| compound | space group | theory | remark | result |
|---|---|---|---|---|
| orthorhombic Sn3PbTe2Se2 | Cmmm | PET-OMAD-S (machine-learned potential) | - | VRH shear modulus G 21.56 GPa; modulus of elasticity (Hill average) 55.68 GPa; maximum zone-centre phonon frequency ω_max of the modelled cell 133.3 cm^-1; Poisson's ratio (Hill) 0.292; longitudinal wave velocity of the polycrystalline aggregate 3.263 km s⁻¹; transverse wave speed cT in a polycrystalline solid 1.770 km s⁻¹ |
| Ni2AuIn4 | R-3m | PET-OMat-S (machine-learned potential) | - | VRH shear modulus G 24.21 GPa; modulus of elasticity (Hill average) 65.39 GPa; elastic modulus C11 95.37 GPa; elastic modulus C12 57.32 GPa; elastic modulus C13 59.46 GPa; elastic modulus C33 114.5 GPa |
| monoclinic Sb2Se5 | C2/m | SevenNet-l3i5+D3(BJ) (machine-learned potential) | - | VRH shear modulus G 9.60 GPa; modulus of elasticity (Hill average) 23.64 GPa; Poisson's ratio (Hill) 0.231 |
| monoclinic V5Ti | C2/m | MEAM (force field) | - | VRH shear modulus G 81.99 GPa; modulus of elasticity (Hill average) 207.9 GPa; Poisson's ratio (Hill) 0.268; longitudinal wave velocity of the polycrystalline aggregate 6.667 km s⁻¹; transverse wave speed cT in a polycrystalline solid 3.755 km s⁻¹; elastic Debye temperature θD 511.2 K |
| orthorhombic AlFeMgO4 | Imma | DFT (r2SCAN) | not the ground state | VRH shear modulus G 95.22 GPa; modulus of elasticity (Hill average) 245.8 GPa; largest on-site spin moment 3.885 μ_B; Poisson's ratio (Hill) 0.290; longitudinal wave velocity of the polycrystalline aggregate 8.854 km s⁻¹; transverse wave speed cT in a polycrystalline solid 4.812 km s⁻¹ |
| monoclinic Ni4Mn4Pd4CoFe3 | P2/m | PET-OMat-S (machine-learned potential) | - | VRH shear modulus G 52.78 GPa; modulus of elasticity (Hill average) 135.0 GPa; maximum zone-centre phonon frequency ω_max of the modelled cell 288.4 cm^-1; alloy formation enthalpy from the R-3m parent compounds CoPdMnNi and FePdMnNi -7.427 meV atom⁻¹; Poisson's ratio (Hill) 0.279; longitudinal wave velocity of the polycrystalline aggregate 4.379 km s⁻¹ |
| Ba3Si2GeO9 | R-3m | rigid-ion Morse (force field) | - | VRH shear modulus G 59.28 GPa; modulus of elasticity (Hill average) 155.5 GPa; elastic modulus C11 222.7 GPa; elastic modulus C12 107.1 GPa; elastic modulus C13 51.96 GPa; elastic modulus C33 386.1 GPa |
| monoclinic HgZnMg2Si4As8 | Pm | SevenNet-0 (machine-learned potential) | - | VRH shear modulus G 12.12 GPa; modulus of elasticity (Hill average) 33.53 GPa; maximum zone-centre phonon frequency ω_max of the modelled cell 385.5 cm^-1; alloy formation enthalpy from the Ama2 parent compounds MgHgSi2As4 and MgZnSi2As4 0.842 meV atom⁻¹; Poisson's ratio (Hill) 0.384; longitudinal wave velocity of the polycrystalline aggregate 3.833 km s⁻¹ |